Calculated properties

compound, symmetry, case, functional, result
PdNi₂, Immm, "Pt_Ni center, 25% Pt", PBEsol, lattice constant a 2.631 Å; lattice constant b 3.658 Å; lattice constant c 7.935 Å; mean distance from the doped site to its 12 nearest neighbours 2.624 Å; change in volume per atom 6.989 %
2H delafossite AgAlO₂, -, "Pb_Ag center, 1 in 8", r2SCAN, lattice constant a 2.885 Å; lattice constant c 12.45 Å; mean distance from the doped site to its 2 nearest neighbours 2.301 Å; change in volume per atom 1.909 %
Ru₅Ir, P6̄2m, -, r2SCAN, lattice constant a 4.693 Å; lattice constant c 4.278 Å
Nb₃Ir, Pm3̄n, "Ta_Ir center, 1 in 8", r2SCAN, lattice constant a 5.162 Å; mean distance from the doped site to its 12 nearest neighbours 2.903 Å; change in volume per atom 0.867 %